First-principles data

With HSE06 hybrid DFT, we obtain for Pb2Si7C in R3m a density of states within about 0.2 eV of the Fermi energy of 0.124 states/eV per atom.
Calculations on ZrIrGa5 in P4/mmm (+2% biaxial strain in the (001) plane, other dimensions held) with r2SCAN meta-GGA yield a density of states within about 0.2 eV of the Fermi energy of 0.367 states/eV per atom and an average in-plane stress (σ_xx + σ_yy)/2 (tensile > 0) of 4.903 GPa.
With rSCAN, we obtain for LuFeNO in P4/mmm (remark: doubtful: the run may have ended in a false, metastable or unconverged electronic or spin state) a density of states within about 0.2 eV of the Fermi energy of 0.438 states/eV per atom, a mean magnitude of the group velocity on the Fermi surface of 1.900 10⁵ m/s and a spin polarisation in the vicinity of the Fermi level of -99.72 %.
With rVV10, we obtain for MnRu2PdCo2 in P4mm (in the unit cell of MnFe2PdCo2) a density of states within about 0.2 eV of the Fermi energy of 1.292 states/eV per atom, a spin polarisation in the vicinity of the Fermi level of -9.45 %, a largest local spin magnetic moment μ_spin of 3.119 Bohr magnetons, a magnetocrystalline anisotropy energy (positive for an easy axis) of -0.048 meV per atom, a volumetric magnetocrystalline anisotropy K_mc (positive for easy axis, negative for easy plane) of -0.607 MJ/m³ and an orbital moment of the most magnetic element of 0.026 Bohr magnetons.
With HSE06 hybrid DFT, we obtain for SnSeTe in C2/m (in the unit cell of PtSeTe) a density of states within about 0.2 eV of the Fermi energy of 0.267 states/eV per atom.
With r2SCAN meta-GGA, we obtain for ZrNi2Cd5 in I4/mmm (on the lattice of ZrNi2Al5) a density of states within about 0.2 eV of the Fermi energy of 0.594 states/eV per atom.
Calculations on CoAu3Ni3 in Imm2 with HISS yield a density of states within about 0.2 eV of the Fermi energy of 0.217 states/eV per atom, a spin polarisation in the vicinity of the Fermi level of -19.95 % and a largest local spin magnetic moment μ_spin of 2.366 Bohr magnetons.
Calculations on RuPt in P4/mmm (+2.25% shear strain between [001] and [100]) with r²SCAN-L yield a density of states within about 0.2 eV of the Fermi energy of 1.470 states/eV per atom, a mean magnitude of the group velocity on the Fermi surface of 4.444 10⁵ m/s, a strain energy of 4.532 meV per atom and a stress in shear of 4.297 GPa.
With HSE06 hybrid DFT, we obtain for Ta5W3 in Im-3m a density of states within about 0.2 eV of the Fermi energy of 0.822 states/eV per atom.
With LAK, we obtain for Cr3Rh4 in I4/mmm ((001) in-plane biaxial strain of +1.5%) a density of states within about 0.2 eV of the Fermi energy of 0.962 states/eV per atom.
Calculations on La2HfO2 in I4/mmm with v2-sregTM yield a density of states within about 0.2 eV of the Fermi energy of 1.533 states/eV per atom.
Calculations on Ru2Ni2Cu2AlGa in P4mm with HSE06 hybrid DFT yield a density of states within about 0.2 eV of the Fermi energy of 0.686 states/eV per atom.
With DFT-LDA, we obtain for Sc2FeZn4Ge2 in I4/mmm a density of states within about 0.2 eV of the Fermi energy of 0.530 states/eV per atom, a spin polarisation in the vicinity of the Fermi level of -31.59 % and a largest local spin magnetic moment μ_spin of 1.977 Bohr magnetons.
Calculations on Ga4NP2As in P3m1 with SCAN yield a density of states within about 0.2 eV of the Fermi energy of 0.049 states/eV per atom.
With BEEF-vdW, we obtain for Mo3Rh in Pm-3n ((110) in-plane biaxial strain of -0.75%) a density of states within about 0.2 eV of the Fermi energy of 1.339 states/eV per atom, a strain energy of 2.256 meV per atom and an average in-plane stress (σ_xx + σ_yy)/2 (tensile > 0) of -2.863 GPa.
With HSE06 hybrid DFT, we obtain for Cu2ZnGaTe4 in I-4 (uniaxial strain ∥ [100]: -1%) a density of states within about 0.2 eV of the Fermi energy of 0.394 states/eV per atom, a strain energy of 0.246 meV per atom and a uniaxial stress σ (positive in tension) of -0.388 GPa.
With DFT (PBEsol), we obtain for Hf2ZrTiN4 in C2/m a density of states within about 0.2 eV of the Fermi energy of 0.356 states/eV per atom.
Calculations on TaAu5 in Cmmm with HSE06 hybrid DFT yield a density of states within about 0.2 eV of the Fermi energy of 0.497 states/eV per atom, a shear modulus (VRH average) of 33.38 GPa, a Hill-averaged Young's modulus of 93.82 GPa, a polycrystalline Poisson's ratio ν (Hill average) of 0.405, an aggregate compressional wave velocity V_P of 3.376 km s⁻¹ and an isotropic aggregate V_S of 1.347 km s⁻¹.
With DFT (PBEsol), we obtain for BaMgCu in P4/nmm ((001) in-plane biaxial strain of -2%) a density of states within about 0.2 eV of the Fermi energy of 0.705 states/eV per atom and an average in-plane stress (σ_xx + σ_yy)/2 (tensile > 0) of -0.580 GPa.
Calculations on PtNiCu2Al6 in P3m1 ((0001) in-plane biaxial strain of -0.5%) with AM05 yield a density of states within about 0.2 eV of the Fermi energy of 0.197 states/eV per atom.
With MS-PBEl, we obtain for B2 VRu in Pm-3m (at 16 GPa) a density of states within about 0.2 eV of the Fermi energy of 1.437 states/eV per atom and a mean magnitude of the group velocity on the Fermi surface of 3.479 10⁵ m/s.
With DFT-LDA, we obtain for Ti2NbMn3 in P4/mmm (uniaxial strain ∥ [001]: -2.25%, transverse dimensions constant) a density of states within about 0.2 eV of the Fermi energy of 0.818 states/eV per atom, a strain energy of 9.092 meV per atom and a uniaxial stress σ (positive in tension) of -9.877 GPa.
With MS-PBEl, we obtain for MoPt2 in Immm ((010) in-plane biaxial strain of +2%) a density of states within about 0.2 eV of the Fermi energy of 0.593 states/eV per atom, a mean magnitude of the group velocity on the Fermi surface of 5.345 10⁵ m/s, a strain energy of 15.77 meV per atom and an average in-plane stress (σ_xx + σ_yy)/2 (tensile > 0) of 8.050 GPa.
With DFT-LDA, we obtain for ScTaBi in I4/mmm a density of states within about 0.2 eV of the Fermi energy of 0.693 states/eV per atom.